Simulation summary

At the r2SCAN-D4//PBE0-D3(BJ) level, the gas-phase reaction SiI → Si + I shows a bond dissociation enthalpy at 298 K of 305.2 kJ/mol. According to CCSD(T)//PBE0-D3(BJ), the gas-phase reaction GeEt → Ge + Et has a bond dissociation enthalpy at 298 K of 226.0 kJ/mol.